Computed values

According to r²SCAN-D4/SMD//B3LYP-D4 with 12 explicit outer waters, the aqueous half-reaction [WO3F(OH)]²⁻ + H2O + e⁻ ⇌ [WO2F(OH)3]³⁻ (remark: the method's mean absolute error on like measurements is 0.30 V) has an E° vs SHE of -1.79 V.
According to PBE0-D3(BJ)/SMD//B3LYP-D4 with no outer waters and a literature proton hydration energy, the aqueous half-reaction [As(C2O4)(OH)4]⁻ + 2 e⁻ ⇌ [AsO2(C2O4)]³⁻ + 2 H2O (ligand, in any protonation state: oxalate) (remark: the same calculation in ωB97M-V/SMD missed its lab check; the method's mean absolute error on like measurements is 0.38 V) has an E° vs SHE of -0.49 V.
At the LC-ωPBE-D3(BJ)/SMD//B3LYP-D4 with no outer waters and a literature proton hydration energy level, the aqueous half-reaction [Cu(C10H8N2)(H2O)4]²⁺ + e⁻ ⇌ [Cu(C10H8N2)(H2O)2]⁺ + 2 H2O (ligand, in any protonation state: 2,2′-bipyridine) (remark: the same calculation in ωB97M-V/SMD missed its lab check; the method's mean absolute error on like measurements is 0.44 V) shows an E° vs SHE of 0.44 V.
At the ωB97M-V/C-PCM//B3LYP-D4 with no outer waters and a literature proton hydration energy level, the aqueous half-reaction [Ni(NH3)6]³⁺ + e⁻ ⇌ [Ni(NH3)6]²⁺ (remark: the same calculation in ωB97M-V/SMD missed its lab check) shows an E° vs SHE of 2.16 V.